| Formula | Space group | Functional | Theoretical least direct gap by G0W0 with spin-orbit coupling [eV] | Theoretical excess of the least direct gap over the band gap by G0W0 with spin-orbit coupling [eV] |
|---|---|---|---|---|
| tetragonal Ba2YAgO4 | P4/mmm, #123 | G₀W₀@r2SCAN (with r2SCAN's spin-orbit coupling added) | 3.60 | 0.17 |